DFT results

Formula  Case  Method  Remark  ε(-1/-2) − E_VBM, Al0.5Ga0.5N [eV]  Distance below the Al0.5Ga0.5N CBM of the Fermi level at which charge states -1 and -2 have equal formation energy [eV]  ε(-2/-3) − E_VBM, GaN [eV]  Distance below the GaN CBM of the Fermi level at which charge states -2 and -3 have equal formation energy [eV]  ε(-2/-3) − E_VBM, Al0.5Ga0.5N [eV]  Distance below the Al0.5Ga0.5N CBM of the Fermi level at which charge states -2 and -3 have equal formation energy [eV]
Ga vacancy point defect near the junction of GaN(0001) and Al0.5Ga0.5N lattice-coherent with it in the plane  6.2 Å into GaN from interface 1, Ga-polarity (0001) face of GaN touching Al0.5Ga0.5N, 4 bonds to N  HSE06  one site in one model; this method missed its lab check  2.30  1.85  2.23  0.98  2.71  1.44